Simulation summary

Q: What does transition-state theory on ωB97M-V//r2SCAN+rVV10 give for the reaction O-Ni(C5H5)* + NH3 → O-Ni(NH2)* + CpH (co-reactant's ligand exchange; following O-H* + NiCp2 → O-Ni(C5H5)* + CpH; the grafted Ni is bonded to one O of the surface) on α-cristobalite SiO2(101) terminated by 4.9 non-geminal single silanol groups per nm² (1.63 nm² cell) (remark: r2SCAN+rVV10 missed its lab check on barriers; the products lie above the transition state)?
A: The log10 of the rate of crossing the barrier in s⁻¹ (from the gas at 1 Torr, per free site, 200 °C) is -10.7, the log10 of the rate of crossing the barrier in s⁻¹ (from the gas at 1 Torr, per free site, 300 °C) is -8.5, the log10 of the rate of crossing the barrier in s⁻¹ (from the gas at 1 Torr, per free site, 400 °C) is -6.9, the log10 of the rate constant of crossing the barrier in s⁻¹ (from the adsorbed state, 100 °C) is -16.1, the log10 of the rate constant of crossing the barrier in s⁻¹ (from the adsorbed state, 200 °C) is -10.0 and the log10 of the rate constant of crossing the barrier in s⁻¹ (from the adsorbed state, 300 °C) is -6.1.

Task: estimate the transition-state theory on rev-vdW-DF2//r2SCAN+rVV10 result for the etch step (*Si)2(*SiI)SiI + NH3(g) → (*Si)2(*SiI)Si(NH2) + HI(g) (NH3 replacing I) on iodine-passivated Si(100)-2×1 surface with one iodine atom on each dimer atom (1.18 nm² cell) (remark: r2SCAN+rVV10 missed its lab check on barriers; a higher saddle may lie on the way; includes the strain of a crowded layer).
Answer: log10 of the rate of crossing the barrier in s⁻¹ (from the gas at 1 Torr, per free site, 25 °C) -8.2, log10 of the rate of crossing the barrier in s⁻¹ (from the gas at 1 Torr, per free site, 250 °C) -4.0, log10 of the rate of crossing the barrier in s⁻¹ (from the gas at 1 Torr, per free site, 600 °C) -1.6, log10 of the rate constant of crossing the barrier in s⁻¹ (from the adsorbed state, 25 °C) -2.3 and log10 of the rate constant of crossing the barrier in s⁻¹ (from the adsorbed state, 250 °C) 2.5

Task: estimate the transition-state theory on HSE06-D3(BJ)//r2SCAN+rVV10 with a ωB97M-V cluster correction result for the etch step (*Ge)(*GeH)2GeH + N2O(g) → (*GeH)2GeH-O-*Ge + N2(g) (N2O inserting O into the Ge-Ge back bond) on (110) surface of germanium with every outermost atom terminated by a single hydrogen atom (1.36 nm² cell) (remark: r2SCAN+rVV10 missed its lab check on barriers).
Answer: log10 of the rate of crossing the barrier in s⁻¹ (from the gas at 1 Torr, per free site, 25 °C) -39.0, log10 of the rate of crossing the barrier in s⁻¹ (from the gas at 1 Torr, per free site, 250 °C) -20.7, log10 of the rate of crossing the barrier in s⁻¹ (from the gas at 1 Torr, per free site, 600 °C) -10.8 and log10 of the rate constant of crossing the barrier in s⁻¹ (from the adsorbed state, 25 °C) -31.6

Q: What does transition-state theory on rev-vdW-DF2//r2SCAN+rVV10 give for the ligand transfer F* + HBr → Br* + HF, which hands Br to a top Si atom (originally bonded to 3 N and 1 F) on β-Si3N4(0001) with F and NH coverages of 6.0 and 6.0 nm⁻², respectively (1.50 nm² cell) (remark: r2SCAN+rVV10 missed its lab check on barriers)?
A: The log10 of the rate of crossing the barrier in s⁻¹ (from the gas at 1 Torr, per free site, 150 °C) is -19.5, the log10 of the rate of crossing the barrier in s⁻¹ (from the gas at 1 Torr, per free site, 250 °C) is -15.3, the log10 of the rate of crossing the barrier in s⁻¹ (from the gas at 1 Torr, per free site, 350 °C) is -12.5, the log10 of the rate constant of crossing the barrier in s⁻¹ (from the adsorbed state, 150 °C) is -12.4, the log10 of the rate constant of crossing the barrier in s⁻¹ (from the adsorbed state, 250 °C) is -7.8 and the log10 of the rate constant of crossing the barrier in s⁻¹ (from the adsorbed state, 350 °C) is -4.8.